First-principles data

gaseous WBr5, name: tungsten pentabromide / binary-encounter-Bethe (BEB) theory on G0W0 levels//ωB97X-D3(BJ) (remark: not checked against measurements) / peak total electron-impact ionization cross section 26.9 Å² / electron energy at the peak of the ionization cross section 60 eV
gaseous BH(OtBu), name: (tert-butoxo)hydridoboron / binary-encounter-Bethe (BEB) theory on Hartree-Fock orbitals with an ωB97M-V threshold (remark: this method missed its lab check) / peak total electron-impact ionization cross section 13.8 Å²
gaseous InCl(NEt2), name: chloro(diethylamido)indium / binary-encounter-Bethe (BEB) theory on Hartree-Fock orbitals with an ωB97M-V threshold (remark: this method missed its lab check) / peak total electron-impact ionization cross section 19.9 Å²
gaseous (SiF3)2O, name: hexafluorodisiloxane / binary-encounter-Bethe (BEB) theory on G0W0 levels//ωB97X-D3(BJ) (remark: this method missed its lab check) / peak total electron-impact ionization cross section 11.9 Å²
gaseous ZnCl(NEtMe), name: chloro(ethylmethylamido)zinc / binary-encounter-Bethe (BEB) theory on Hartree-Fock orbitals with an ωB97M-V threshold (remark: this method missed its lab check) / peak total electron-impact ionization cross section 15.9 Å²
gaseous ScCl2(OSiMe3), name: dichloro(trimethylsiloxo)scandium / binary-encounter-Bethe (BEB) theory on Hartree-Fock orbitals with an ωB97M-V threshold (remark: not checked against measurements) / peak total electron-impact ionization cross section 22.1 Å² / electron energy at the peak of the ionization cross section 74 eV
gaseous Y(tBu)Cl2, name: (tert-butyl)dichloroyttrium / binary-encounter-Bethe (BEB) theory on G0W0 levels//ωB97X-D3(BJ) (remark: not checked against measurements) / peak total electron-impact ionization cross section 23.6 Å² / electron energy at the peak of the ionization cross section 69 eV
gaseous TeH(SMe), name: hydrido(methanethiolato)tellurium / binary-encounter-Bethe (BEB) theory on G0W0 levels//ωB97X-D3(BJ) (remark: this method missed its lab check) / peak total electron-impact ionization cross section 13.4 Å²